formula & symmetry & functional & energy of formation [eV/atom] \\
\hline
Ag2BaSnSe4 & #23 & DFT-PBE & -0.74 \\